a single Cu adatom on Co(0001) with Pd in a quarter of its top layer by r2SCAN+rVV10 (remark: not checked against measurements; the added element's arrangement is assumed) => hopping diffusion barrier in the easiest direction 0.355 eV
Cu adatom on a pseudomorphic monolayer of Ni on Cu(100) by PBEsol (remark: not checked against measurements; the added element's arrangement is assumed) => hopping diffusion barrier in the easiest direction 0.710 eV, barrier for exchange with a surface atom 0.491 eV